Calculated properties

sinoite (Si2N2O), N vacancy adjacent to a B substitutional on Si (V_N–B_Si), charge -1, spin 1/2, about C1 symmetry, nucleus: Si with 1 O at 1.62 Å and 3 N at 1.73 to 1.74 Å, 2.91 Å from the atom with the most spin; HSE06 (remark: this charge is never the stable one; the isotropic part lacks core polarization); smallest-magnitude principal value of the ²⁹Si hyperfine tensor -33.6 MHz; middle principal silicon-29 HFC value by magnitude -33.6 MHz; ²⁹Si A-tensor eigenvalue of greatest magnitude -39.2 MHz
corundum (Al2O3), N substitutional on O (N_O), charge +2, spin 1/2, about C1 symmetry, nucleus: O with 1 N at 1.44 Å and 3 Al at 1.86 to 2.15 Å, 1.44 Å from the atom with the most spin; HSE06; ¹⁷O isotropic hyperfine coupling constant -6.33 MHz; oxygen-17 anisotropic hyperfine constant b, defined by A∥ = a + 2b -13.7 MHz; ¹⁷O quadrupolar coupling constant C_Q -13.3 MHz; quadrupole asymmetry parameter 0.37; spin density integrated over the atom's Voronoi cell 0.060 electrons; net s-electron spin within the atom's projector augmented-wave sphere 0.001 electrons
antipolar orthorhombic (Pbca) Hf0.5Zr0.5O2, clamped to the polar phase's (111) plane at 0% biaxial strain, in its own lowest orientation, one quasi-random Hf16Zr16O64 cell; r2SCAN+rVV10 (remark: not checked against measurements); shortest pseudocubic lattice parameter 5.023 Å; second-longest pseudocubic lattice parameter 5.066 Å; largest of the three pseudocubic cell lengths 5.243 Å
Si(100)(2×1)-H, one H atop each dimer atom, etch step (*Si)2(*SiH)SiF + HF(g) + HF(g) → (*Si)(*SiH)SiF2 + *SiH + HF(g) (HF breaking the Si-Si back bond, with a second HF as the proton's relay), 1.18 nm² cell; r2SCAN+rVV10; bond length of the newly formed Si–F bond in the product state 1.60 Å; bond length of the newly formed Si–H bond in the product state 1.49 Å
MoOCl4* → MoCl4* + O* on Mo(321) precovered with 10.8 H/nm², 1.11 nm² cell; r2SCAN+rVV10//rev-vdW-DF2 (remark: the same calculation in rev-vdW-DF2 missed its lab check on clean surfaces' barriers; the barrier may be too high, as the path starts above the reactants' lowest state; the layer rearranges into a higher form than its reference, and a lower one may exist; further bonds break past the saddle); apparent activation energy relative to the gas-phase reactant -5.42 eV
gas-phase dissociative electron attachment e⁻ + BMe3(NH3) → BMe2(NH3) + CH3⁻; CCSD(T)//ωB97X-D3(BJ) (remark: not checked against measurements); thermodynamic threshold (T = 0 K) 4.09 eV
TiBr4 on the Si-terminated (021) facet of TiSi2 in the C49 structure (axis convention a < c < b); detailed balance with unit sticking on rev-vdW-DF2 (remark: this method missed its lab check on binding energies; some starts fell apart, so it may be short-lived); common logarithm of the desorption rate coefficient k_des in s⁻¹ at 200 °C 11.5; common logarithm of the desorption rate coefficient k_des in s⁻¹ at 300 °C 12.3; common logarithm of the desorption rate coefficient k_des in s⁻¹ at 400 °C 12.8
gas-phase reaction HfCl4 + Si(CH3)(OSiH3)3 → Hf(CH3)Cl3 + SiCl(OSiH3)3, second reactant: a molecular model of a methyl; surface modeled: a low-k organosilicate; ωB97M-V//ωB97X-D3(BJ) (remark: not checked against measurements); ΔH of reaction at 298 K 93.1 kJ/mol; reaction Gibbs free energy (T = 100 °C, p = 1 bar) 77.5 kJ/mol; reaction Gibbs free energy (T = 200 °C, p = 1 bar) 74.0 kJ/mol; reaction Gibbs free energy (T = 300 °C, p = 1 bar) 70.6 kJ/mol; reaction Gibbs free energy (T = 400 °C, p = 1 bar) 67.1 kJ/mol
an extra Ir atom in amorphous WN, relaxed from the largest voids, mean over sites; PBEsol on r2SCAN geometries (remark: not checked against measurements; a learned potential made the glass; the glass settled further at some sites); heat of solution relative to bulk Ir 0.57 eV
Zn-Si co-doped wurtzite GaN with 12.5% Zn and 12.5% Si on the cation sites, stress-free, one quasi-random Ga36Zn6Si6N48 cell, uniform polarization reversal through the layered hexagonal structure; PBEsol (remark: the same calculation in r2SCAN+rVV10 missed its lab check; real films switch at far lower fields); E_c (intrinsic, max. path slope, forward) 40.3 MV/cm; intrinsic E_c from the steepest slope of the path (backward) 40.7 MV/cm
α-cristobalite SiO2(101) slab terminated by single silanols at a coverage of 4.9 nm⁻², butanethiol adsorbed, 1.63 nm² cell, gas at 10 Pa; transition-state theory on r2SCAN+rVV10 (remark: not checked against measurements); log10 θ_eq of the intact molecule at 250 °C, neglecting reactions -7.4
reaction Ta(CH3O)5(g) + 3 Al(CH3)3(g) → Al3Ta(s) + 3/2 CH3OH(g) + 7/2 CO(g) + 9 CH4(g); optB88-vdW//rev-vdW-DF2 (remark: this method missed its lab check, putting depositions too far uphill); electronic contribution to the reaction energy 2.70 eV; Δ_rG at 200 °C, p_i = 1 bar for every gas -3.04 eV; Δ_rG at 300 °C, p_i = 1 bar for every gas -4.15 eV; Δ_rG at 400 °C, p_i = 1 bar for every gas -5.23 eV
reaction Ru(Me-amd)2(CO)2(g) + 3 [Al(N(CH3)2)3]2(g) → RuAl6(s) + 2 CH3CHNCH3(g) + 9 HN(CH3)2(g) + 9 CH3NCH2(g) + CH2NH(g) + HCN(g) + 2 CO(g), Me-amd: N,N'-dimethylacetamidinate; ωB97M-V with measured sublimation enthalpies and rev-vdW-DF2's formation energy of the solid (remark: this method missed its lab check); reaction enthalpy at 298 K 23.09 eV
the gas-phase reaction Hf(NMe2)3(OEt) → Hf(NMe2)2(OEt) + NMe2; PBE0-D3(BJ); Hf-L bond length in the reactant (L = leaving ligand, bound through N) 2.035 Å; total Wiberg-Mayer bond order to the leaving ligand 0.95; relaxed bond force constant k_relaxed for the bond that dissociates 303 N/m; sum of Bader atomic charges over the leaving ligand in the reactant -0.60 e; vertical bond dissociation energy, electronic energy only 402 kJ/mol
In-Ga-Zn oxide (amorphous, 2:2:1 metal atomic ratio), O atom (bonded to 1 In, 2 Ga and 1 Zn; 2.75 Å from the defect) at interstitial H (charge -1; as H on metal; nearest metals Ga at 1.6 Å, In at 2.7 Å, Zn at 2.8 Å, In at 3.1 Å and Ga at 3.5 Å); LAK on r2SCAN geometries (remark: such values missed their lab check; a learned potential made the glass; usually not the lowest form at this charge; includes a lasting rearrangement of the glass; the sign means little, as η is near 1); electric quadrupole coupling constant C_Q of the O-17 nucleus -1.86 MHz
low-density amorphous structure of InGaZnO4 at 4.75 grams per cubic centimetre, O atom (bonded to 2 In and 2 Zn at 1.98 to 2.13 Å), defect-free, quenched sample 5; r2SCAN with semicore states (remark: such values missed their lab check; a learned potential made the glass); electric quadrupole coupling constant C_Q of the O-17 nucleus -2.53 MHz